Computed values

formula	symmetry	system	functional	result
VNb4N5	P-6m2, #187	v_N^0 defect (site 1 of 3), supercell of 40 atoms	r²SCAN	mean outward shift of the defect site's first shell of neighbours 0.014 Å; largest shift of a host atom 0.026 Å
TiSnNbS6	Cm	Bi substituting for Sn, 25% Bi	vdW-DF-cx	density of states within about 0.4 eV of the Fermi level 0.316 states/eV per atom
Ba3CaPd	R-3m	La substituting for Ca, 1 in 7	r²SCAN	substitution energy 1.09 eV
AlGa2Zr	I-4m2, #119	(100) face, 3.9 Å thick film	HISS	calculated band gap 0.00 eV